Sc2Ni6Si (C2/m); PBEsol; formation energy: -0.57 eV per atom
tetragonal Co2Ni4Zr (I4/mmm); r²SCAN (remark: doubtful: it includes the strain energy of another functional's geometry); formation energy: -0.20 eV per atom
orthorhombic AlZnZr2 (Amm2); LDA (remark: doubtful: it includes the strain energy of another functional's geometry); formation energy: -0.35 eV per atom
monoclinic Au4Cu5Ti (C2/m); SG4 (remark: doubtful: it includes the strain energy of another functional's geometry); formation energy: -0.13 eV per atom
trigonal CsFeO8S2 (P-3); PBEsol (remark: not the ground state); formation energy: -1.59 eV per atom
orthorhombic AsBa2GaP (Pmmn); HSE06 (remark: doubtful: it includes the strain energy of another functional's geometry); formation energy: -0.97 eV per atom
triclinic CuLiMgSSiTe3 (P1); BEEF-vdW; formation energy: -0.57 eV per atom
tetragonal Ag3Hf (P4/nmm); HSE06 (remark: doubtful: it includes the strain energy of another functional's geometry); formation energy: -0.02 eV per atom
monoclinic Bi4Pt2Rh (C2/m); MS1 (remark: doubtful: it includes the strain energy of another functional's geometry); formation energy: -0.26 eV per atom
cubic Cl6Cs2KRh (Fm-3m); LDA (remark: doubtful: it includes the strain energy of another functional's geometry); formation energy: -1.66 eV per atom
rhombohedral SSe4Te3Zn8 (R3m); AM05 (remark: doubtful: it includes the strain energy of another functional's geometry); formation energy: -0.46 eV per atom
monoclinic Cd2Hg2Se5Zn (Cm); r²SCAN; formation energy: -0.56 eV per atom
PbSn2Te3 (Immm); PET-OMat-S (machine-learned potential); formation energy: -0.33 eV per atom
orthorhombic Nb3Ta5W8 (Cmm2); r²SCAN; formation energy: -0.05 eV per atom
rhombohedral P2S6Ti (R3), 2D sheet, 1 layer thick; r2SCAN+D3(BJ); formation energy: -0.70 eV per atom
Pt2Ni3Si2 (C2/m); r2SCAN-L; formation energy: -0.45 eV per atom
orthorhombic N5Sc4Zr (Immm); HSE06 (remark: doubtful: it includes the strain energy of another functional's geometry); formation energy: -2.08 eV per atom
monoclinic Co3Ge4 (C2/m); RPA@r2SCAN; formation energy: -0.05 eV per atom
ullmannite nickel antimonide sulfide; PET-OMat-S (machine-learned potential); formation energy: -0.31 eV per atom
rhombohedral AuPt2Sr4 (R-3m); PET-OMat-S (machine-learned potential); formation energy: -0.71 eV per atom
monoclinic I4In2Sr (C2/m); mBEEF (remark: doubtful: it includes the strain energy of another functional's geometry); formation energy: -1.18 eV per atom
orthorhombic AlInO3 (Cmc2_1); r²SCAN (remark: doubtful: it includes the strain energy of another functional's geometry); formation energy: -2.50 eV per atom
monoclinic Au3Cu4Rh (C2/m); PBEsol (remark: doubtful: it relaxed to a cell whose proportions differ from the given one's by over 8%); formation energy: -0.02 eV per atom
Ir7NiSn4 (C2/m); LDA (remark: doubtful: it includes the strain energy of another functional's geometry); formation energy: 0.05 eV per atom